Simulation summary

## BaCdOPo (space group P6₃mc, no. 186), neutral Vac_Po defect, simulation box of 32 atoms
r2SCAN results
mean outward shift of the defect site's first shell of neighbours: -0.612 Å
largest shift of a host atom: 0.650 Å

## Mg₇Sc (space group Fm3̄m, no. 225), neutral Vac_Sc defect, simulation box of 64 atoms
r2SCAN results
mean outward shift of the defect site's first shell of neighbours: -0.003 Å
largest shift of a host atom: 0.024 Å

## Ti₅V₃C₄ (space group Cm, no. 8), neutral Va_C defect (site 3 of 4), simulation box of 36 atoms
r2SCAN results
mean outward shift of the defect site's first shell of neighbours: 0.019 Å
largest shift of a host atom: 0.118 Å

## Hf₂TaAu (space group P4/mmm, no. 123), neutral Au_Ta defect, simulation box of 32 atoms
r2SCAN results
mean outward shift of the defect site's first shell of neighbours: -0.019 Å
largest shift of a host atom: 0.082 Å

## Nb2PtNi (space group I4/mmm), neutral Nb vacancy, 36-atom cell
r2SCAN results
mean outward shift of the defect site's first shell of neighbours: -0.062 Å
largest shift of a host atom: 0.196 Å

## In2GeSiO7 (space group Cm), neutral Si-on-Ge antisite, 44-atom cell
HSE06 results
mean outward shift of the defect site's first shell of neighbours: -0.103 Å
largest shift of a host atom: 0.151 Å

## SrPdRhGe₂ (space group P4/nmm, no. 129), neutral Vac_Sr defect, simulation box of 30 atoms
r2SCAN results
mean outward shift of the defect site's first shell of neighbours: -0.025 Å
largest shift of a host atom: 0.062 Å

## CaLa9Y2 (space group P4/mmm), neutral Ca-on-La antisite (site 1 of 4), 24-atom cell
r2SCAN results
mean outward shift of the defect site's first shell of neighbours: 0.058 Å
largest shift of a host atom: 0.107 Å